stack of α-In2Se3 (fourfold side up), α-In2Se3 (fourfold side down) and α-In2Se3 (fourfold side down) (bottom to top) in AcBbA BaAcB AbBcA stacking, stacking notation starts at the bottom, capitals mark anions
functional: optB86b-vdW
remark: not checked against measurements
in-plane lattice constant held at the single-layer value: 4.047 Å

6-layer stack of BN in Ab Bc Ab Bc Ab Bc stacking, stacking notation starts at the bottom, capitals mark anions
functional: rev-vdW-DF2
remark: not checked against measurements
in-plane lattice constant held at the single-layer value: 2.509 Å
interlayer E$_{bind}$ (per interface): 21.44 meV/Å^2
electrostatic potential jump from the vacuum below to the vacuum above: 133.8 mV
perpendicular 2D polarization P$_{⊥}$ (positive from bottom to top): 1.185 pC/m

4-layer stack of InSe in AbbA CaaC AbbA BaaB stacking, stacking notation starts at the bottom, capitals mark anions
functional: rev-vdW-DF2
remark: not checked against measurements
in-plane lattice constant held at the single-layer value: 4.035 Å
interlayer E$_{bind}$ (per interface): 15.74 meV/Å^2
electrostatic potential jump from the vacuum below to the vacuum above: -1.4 mV
perpendicular 2D polarization P$_{⊥}$ (positive from bottom to top): -0.012 pC/m

a 3-layer stack of WS2 in AbA CaC AcA stacking, sites lettered from the bottom, anions in capitals
functional: rev-vdW-DF2
remark: not checked against measurements
in-plane lattice constant held at the single-layer value: 3.170 Å
interlayer E$_{bind}$ (per interface): 22.60 meV/Å^2
electrostatic potential jump from the vacuum below to the vacuum above: 61.1 mV
perpendicular 2D polarization P$_{⊥}$ (positive from bottom to top): 0.541 pC/m

monolayer MoSe$_{2}$ sandwiched between two WSe$_{2}$ monolayers in the AbA BaB AbA configuration, stacking notation starts at the bottom, capitals mark anions, common in-plane lattice imposed on the layers
functional: rev-vdW-DF2
remark: not checked against measurements
in-plane lattice parameter a: 3.297 Å
interlayer E$_{bind}$ (per interface): 23.05 meV/Å^2
electrostatic potential jump from the vacuum below to the vacuum above: 0.0 mV
perpendicular 2D polarization P$_{⊥}$ (positive from bottom to top): 0.000 pC/m

a 3-layer stack of MoSe2 in AbA BcB CaC stacking, sites lettered from the bottom, anions in capitals
functional: optB86b-vdW
remark: not checked against measurements
in-plane lattice constant held at the single-layer value: 3.291 Å
interlayer E$_{bind}$ (per interface): 24.95 meV/Å^2
electrostatic potential jump from the vacuum below to the vacuum above: -104.3 mV
perpendicular 2D polarization P$_{⊥}$ (positive from bottom to top): -0.923 pC/m

parallel bilayer of PtS2 on H-MoTe2 sliding from AbA BcA to AbA CaB stacking, stacking notation starts at the bottom, capitals mark anions, common in-plane lattice imposed on the layers
functional: r²SCAN+rVV10
remark: not checked against measurements
in-plane lattice parameter a: 3.532 Å
biaxial strain of the H-MoTe2 layer: -0.13 %
in-plane biaxial strain of the PtS$_{2}$ layer: 0.12 %
change in electrostatic potential difference across the slab (vacuum above minus vacuum below): 180.6 mV
switchable 2D polarisation (half the magnitude of the change in vertical dipole per unit area): 0.799 pC/m
interlayer binding energy (in AbA BcA stacking): 21.52 meV/Å²

MoS$_{2}$/WS$_{2}$/MoS$_{2}$ trilayer with AbA BcB CaC stacking (bottom to top), stacking notation starts at the bottom, capitals mark anions, common in-plane lattice imposed on the layers
functional: rev-vdW-DF2
remark: not checked against measurements
in-plane lattice parameter a: 3.166 Å
interlayer E$_{bind}$ (per interface): 22.46 meV/Å^2
electrostatic potential jump from the vacuum below to the vacuum above: -123.3 mV
perpendicular 2D polarization P$_{⊥}$ (positive from bottom to top): -1.092 pC/m

AbA-BcB-AbA-BcB-stacked 4-layer MoS$_{2}$, stacking notation starts at the bottom, capitals mark anions
functional: rev-vdW-DF2
remark: not checked against measurements
in-plane lattice constant held at the single-layer value: 3.163 Å
interlayer E$_{bind}$ (per interface): 22.65 meV/Å^2
electrostatic potential jump from the vacuum below to the vacuum above: -62.9 mV
perpendicular 2D polarization P$_{⊥}$ (positive from bottom to top): -0.557 pC/m

5-layer stack of WSe2 in AbA BaB CbC BcB CbC stacking, stacking notation starts at the bottom, capitals mark anions
functional: LDA
remark: not checked against measurements
in-plane lattice constant held at the single-layer value: 3.252 Å
electrostatic potential jump from the vacuum below to the vacuum above: 65.1 mV
perpendicular 2D polarization P$_{⊥}$ (positive from bottom to top): 0.576 pC/m

4-layer stack of GaS in AbbA BccB CaaC AbbA stacking, stacking notation starts at the bottom, capitals mark anions
functional: r²SCAN+rVV10
in-plane lattice constant held at the single-layer value: 3.576 Å

parallel H-MoTe$_{2}$ bilayer switching from AbA BcB to AbA CaC stacking by interlayer sliding, vertical pressure P$_{z}$ = 8 GPa, site labels in bottom-up order, uppercase anions
functional: optB86b-vdW
remark: not checked against measurements
in-plane lattice constant held at the single-layer value: 3.518 Å
change in electrostatic potential difference across the slab (vacuum above minus vacuum below): 255.7 mV
switchable 2D polarisation (half the magnitude of the change in vertical dipole per unit area): 1.132 pC/m
C$_{11}$ (2D, monolayer): 89.4 N/m
C$_{12}$ (2D, monolayer): 19.7 N/m

parallel bilayer of GaS on H-MoTe2 sliding from AbA BccB to AbA CaaC stacking, stacking notation starts at the bottom, capitals mark anions, common in-plane lattice imposed on the layers
functional: rev-vdW-DF2
remark: not checked against measurements
in-plane lattice parameter a: 3.561 Å
change in electrostatic potential difference across the slab (vacuum above minus vacuum below): 65.1 mV
switchable 2D polarisation (half the magnitude of the change in vertical dipole per unit area): 0.288 pC/m

bilayer SnS$_{2}$ in antiparallel alignment as it slides from the AbC AcB to the AbC BaC configuration, vertical pressure P$_{z}$ = 4 GPa, site labels in bottom-up order, uppercase anions
functional: LDA
remark: not checked against measurements
in-plane lattice constant held at the single-layer value: 3.619 Å
change in electrostatic potential difference across the slab (vacuum above minus vacuum below): -148.9 mV
switchable 2D polarisation (half the magnitude of the change in vertical dipole per unit area): 0.659 pC/m
barrier height along the sliding path: 63.14 meV per unit cell
interlayer sliding barrier per unit area: 5.566 meV/Å^2
theoretical shear strength for interlayer slip: 1322 MPa

bilayer ZrSe$_{2}$ in antiparallel alignment as it slides from the AbC AcB to the AbC BaC configuration, vertical pressure P$_{z}$ = 1 GPa, site labels in bottom-up order, uppercase anions
functional: rev-vdW-DF2
remark: not checked against measurements
in-plane lattice constant held at the single-layer value: 3.768 Å
change in electrostatic potential difference across the slab (vacuum above minus vacuum below): -197.5 mV
switchable 2D polarisation (half the magnitude of the change in vertical dipole per unit area): 0.874 pC/m
C$_{11}$ (2D, monolayer): 67.3 N/m
C$_{12}$ (2D, monolayer): 12.7 N/m

3-layer stack of MoSi2N4 in AbBcBbA BcCaCcB CaAbAaC stacking, stacking notation starts at the bottom, capitals mark anions
functional: rev-vdW-DF2
remark: not checked against measurements
in-plane lattice constant held at the single-layer value: 2.903 Å
interlayer E$_{bind}$ (per interface): 22.91 meV/Å^2
electrostatic potential jump from the vacuum below to the vacuum above: 271.8 mV
perpendicular 2D polarization P$_{⊥}$ (positive from bottom to top): 2.407 pC/m

an antiparallel bilayer of PtS2 sliding from AbC AcB to AbC BaC stacking, at -4% biaxial strain, sites lettered from the bottom, anions in capitals
functional: LDA
remark: not checked against measurements
in-plane lattice constant held at that of the equally strained single layer: 3.378 Å
change in electrostatic potential difference across the slab (vacuum above minus vacuum below): -256.2 mV
switchable 2D polarisation (half the magnitude of the change in vertical dipole per unit area): 1.134 pC/m
barrier height along the sliding path: 23.24 meV per unit cell
interlayer sliding barrier per unit area: 2.352 meV/Å^2
theoretical shear strength for interlayer slip: 624 MPa

bilayer of MoSSe (Se-Mo-S from the bottom) on MoSSe (S-Mo-Se from the bottom) sliding from AbA BcB to AbA CaC stacking, stacking notation starts at the bottom, capitals mark anions
functional: r²SCAN+rVV10
remark: not checked against measurements
in-plane lattice constant held at the single-layer value: 3.236 Å
magnitude of the electrostatic potential step across a lone MoSSe layer on this lattice: 0.741 V
change in electrostatic potential difference across the slab (vacuum above minus vacuum below): 72.1 mV
switchable 2D polarisation (half the magnitude of the change in vertical dipole per unit area): 0.319 pC/m
binding energy per area between adjacent layers: 21.08 meV/Å^2
barrier height along the sliding path: 13.22 meV per unit cell

ML CuInP$_{2}$S$_{6}$ (CuInP$_{2}$S$_{6}$ prototype), biaxially strained by -4%, optimized starting from a polar structure, up-polarized
functional: r²SCAN+rVV10
remark: not checked against measurements
in-plane lattice parameter a: 5.843 Å
out-of-plane distance Δz between the two surface atomic planes: 3.43 Å
perpendicular 2D polarization P$_{⊥}$ (positive from bottom to top): 4.170 pC/m
voltage of the top-side vacuum with respect to the bottom-side vacuum: 0.471 V
mean in-plane 2D stress (positive if tensile): -5.13 N/m

bilayer of H-WSTe (S-W-Te from the bottom) on WSe2 sliding from AbA BaB to AbA CbC stacking, stacking notation starts at the bottom, capitals mark anions, common in-plane lattice imposed on the layers
functional: r²SCAN+rVV10
remark: not checked against measurements
in-plane lattice parameter a: 3.326 Å
in-plane biaxial strain of the WSe$_{2}$ layer: 0.68 %
biaxial strain of the H-WSTe (S-W-Te from the bottom) layer: -0.72 %
magnitude of the electrostatic potential step across a lone H-WSTe layer on this lattice: 1.475 V
change in electrostatic potential difference across the slab (vacuum above minus vacuum below): -28.8 mV
switchable 2D polarisation (half the magnitude of the change in vertical dipole per unit area): 0.128 pC/m

bilayer of α-In2Se3-type Ga2S3 (fourfold side down) on α-In2Se3-type Ga2S3 (fourfold side up) sliding from AcBbA BaAcB to AcBbA CbBaC stacking, stacking notation starts at the bottom, capitals mark anions
functional: optB86b-vdW
remark: not checked against measurements
in-plane lattice constant held at the single-layer value: 3.610 Å